Compound & Case & Method & Nb-O Wiberg bond order (bond to the leaving group) & Nb-O Wiberg bond order (forming bond) \\
\hline
TS1 for Nb–O cleavage by H3PO4 in the Nb2O5 cluster model NbO(OH)2-ONbO(OH)2 in aqueous solution & 3 further explicit waters, etchant at 1 mol/L, a path on which the metal first binds the new group; at this point: Nb-O forms & ωB97M-V/SMD//B3LYP-D4 & 0.72 & 0.07 \\